{"compound": "α-cristobalite SiO2(101) slab with 4.9 single Si–OH groups per square nanometer of surface", "system": "reaction O-SiCl3* + OH → O-SiCl2(OH)* + Cl (ligand's substitution by a radical; following O-H* + SiCl4 → O-SiCl3* + HCl; the grafted Si is bonded to one O of the surface), 1.63 nm² supercell", "method": "rev-vdW-DF2//r²SCAN+rVV10", "remark": "not checked against measurements", "binding energy of the reactant to the surface (negative if bound) [eV]": -0.20, "energy of reaction ΔEr (reactants and products both separated) [eV]": -0.96, "reaction energy at the best site found, after byproduct desorption and relative to the separated reactants [eV]": -1.21, "energy of reaction with all products still adsorbed, relative to the isolated reactants [eV]": -1.43, "E_des of the gas-phase product [eV]": 0.47}
{"compound": "(001)-oriented monoclinic HfO2 after surface hydroxylation (7.6 × 10¹⁴ OH/cm² in bridging sites)", "system": "surface Hf atom (bonded to 7 O; 1.3 Å below the adsorbate-free surface's top heavy atom) beside reacted XeF2 (split into Xe (with no bond to the surface) and 2 × F (on Hf)), adsorption density 0.95 nm⁻²", "method": "r²SCAN ΔSCF on r²SCAN+rVV10 geometries", "remark": "its lab check passed, but had no case like this; its calibration, in a metal, may not carry over; other products may be lower; less sure for a transition metal in a compound", "binding energy Eb of the hafnium 4f7/2 level with respect to the vacuum level of the surface without adsorbates (calibrated to one measured line) [eV]": 21.75}
{"compound": "clean Mo(110) surface", "system": "band of the C-H stretch of CH bonded to two C and two Mo (4 modes per cell) at the reacting site before the step C5H5* → C5H4* + H* (earlier: Cp is adsorbed alone), cell area 1.1 nm²", "method": "r²SCAN+rVV10", "remark": "such values missed their lab check in r2SCAN+rVV10", "harmonic frequency ω of the band's lowest-frequency mode [1/cm]": 3115, "harmonic wavenumber of the highest mode in the band [1/cm]": 3134}
{"compound": "(0001) surface of ruthenium with every fcc hollow occupied by one hydrogen atom", "system": "C atom (in C12H31MoN4, which has no bond to the surface; bonded to 3 H and N; C-N 1.48 Å; one of 3 alike) of reacted Mo(NtBu)2(NMe2)2 (turned into C12H31MoN4 (with H from the slab, with no bond to the surface)), adsorption density 0.63 nm⁻²", "method": "r²SCAN ΔSCF on r²SCAN+rVV10 geometries", "remark": "not checked against measurements; other products may be lower; a charge-transfer final state, so the main line may lie higher", "core-level C 1s binding-energy shift (relative to C bonded to 3 H and N in gaseous Mo(NtBu)2(NMe2)2, after adding the adsorbate-free surface's work function) [eV]": 0.81, "final-state (screening) part of the C 1s shift (relative to C bonded to 3 H and N in gaseous Mo(NtBu)2(NMe2)2, after adding the adsorbate-free surface's work function) [eV]": -1.45}
{"compound": "α-Al2O3", "system": "Si on the Al site complexed with Y on the Al site, charge 0, spin 1/2, about C3 symmetry, nucleus: Y with 6 O at 2.14 to 2.17 Å, part of the defect, 2.78 Å from the atom with the most spin", "method": "DD-PBE0 on HSE06 geometries", "remark": "this charge is never the stable one", "∫(ρ↑ − ρ↓) dV over the atom's Voronoi cell [electrons]": 0.057}
{"compound": "initially adsorbate-free monoclinic ZrO2(001) (restructured, HF uptake of 2.8 molecules nm⁻²)", "system": "1.07 nm² surface cell", "method": "r²SCAN+rVV10", "remark": "a rebuilt layer, which a real surface needn't reach", "number of broken back bonds per cell": 1}
{"compound": "amorphous mixed oxide of indium, gallium and zinc in the atomic proportions 1:3:6", "system": "Ga atom (with a share of the trapped electrons; neighbours O at 1.90, 1.92 and 1.96 Å; nearest metal Zn at 2.43 Å; 3.41 Å from the defect) at interstitial H (charge -1; as a hydroxyl; nearest metals Ga at 2.5 Å, Zn at 2.5 Å, In at 3.0 Å, In at 3.0 Å and Ga at 3.0 Å)", "method": "r2SCAN", "remark": "a learned potential made the glass; it may ionize in a larger cell; metals trap two of the electrons, and in HSE06 such forms are almost never as stable as charge +1", "change in atomic-sphere s occupancy Δns (same atom, with the defect minus without)": 0.16}
{"compound": "clean anatase TiO2(101)", "system": "C atom (bonded to 3 H and Si; one of 3 alike) of intact adsorbed SiMe3(OMe), adsorption density 0.86 nm⁻²", "method": "PBEsol ΔSCF on r²SCAN+rVV10 geometries", "remark": "its lab check passed, but had no case like this", "binding energy Eb of the carbon 1s level with respect to the vacuum level of the surface without adsorbates (calibrated to one measured line) [eV]": 290.03}
{"compound": "pristine β-Si3N4(10-10)", "system": "B atom (in BCl2; bonded to 2 Cl, and to N of the surface) of reacted BCl3 (split into BCl2 (on N) and Cl (on Si)), adsorption density 0.76 nm⁻²", "method": "r²SCAN on r²SCAN+rVV10 geometries", "remark": "other products may be lower; less sure, as electrons probably drifted into a level that the hole pulls down", "Q_Bader of B (final state, incl. core-hole charge) [e]": 0.92, "adsorbate's uptake of Bader electrons in response to core ionisation (overstates the charge transfer)": 0.90}
{"compound": "reaction chd* → cyclo[CH2CHCHCHCHCH]* + H* on Rh(111) precovered with 11.9 H per nm²", "system": "1.01 nm² cell, chd: 1,3-cyclohexadiene", "method": "rev-vdW-DF2", "remark": "this method missed its lab check on clean surfaces' barriers; any barrier to entering the layer is left out", "apparent activation barrier, referenced to the gas-phase reactant [eV]": -1.44}
{"compound": "GaN", "system": "Mg on the Ga site complexed with Sn on the Ga site, charge 0, atom: Mg with 4 N at 2.01 to 2.06 Å, part of the defect", "method": "r²SCAN ΔSCF", "remark": "such values missed their lab check, which had only other elements; the frozen core may make Mg's shifts 10 to 20% too large", "Mg 2p binding energy minus that of magnesium substituting for gallium in charge state -1 [eV]": 0.43, "initial-state contribution to the Mg 2p core-level shift relative to substitutional Mg on the Ga site in charge state -1 [eV]": 0.44, "final-state screening term in ΔEB(Mg 2p) relative to Mg_Ga(q = -1) [eV]": -0.01}